Computed values

## PrCo4B (P6/mmm)
r2SCAN meta-GGA results
remark: 4f levels left out
calculated band gap: 0.00 eV